According to r2SCAN meta-GGA, Mn<sub>3</sub>IrSi (manganese iridium silicide) (space group No. 198) has a crystal density of 9.20 g cm⁻³, an energy relative to the most stable decomposition products of -22 meV atom⁻¹, a cohesive energy E<sub>c</sub> of 4.78 eV atom⁻¹ and a total DOS at the Fermi energy of 0.43 per eV per atom. At the r2SCAN meta-GGA level, Pr2Fe3Co6Si9 (space group I4/mmm) shows an average volume per atom of 12.8 Å3/atom.